{"compound": "cubic Co2Nb3Si", "space_group": "No. 227", "method": "r²SCAN", "cell volume per atom [Å^3/atom]": 14.4}
{"compound": "Ra2ScNbO6", "space_group": "Fm-3m", "method": "r²SCAN", "cell volume per atom [Å^3/atom]": 14.5}